Calculations on Sr3Zr2Se7 in I4/mmm, tetragonal with PET-OMat-S (machine-learned potential) yield a V/N of 29.5 Å^3/atom. With rev-vdW-DF2, we obtain for PbSiC2 in Pmm2, orthorhombic (under 1 GPa pressure) a V/N of 15.4 Å^3/atom. Calculations on K2TlAs in Amm2, orthorhombic with CAM-B3LYP yield a V/N of 36.3 Å^3/atom. With HSE, we obtain for HfZr7C4P in R3m, rhombohedral a V/N of 17.0 Å^3/atom.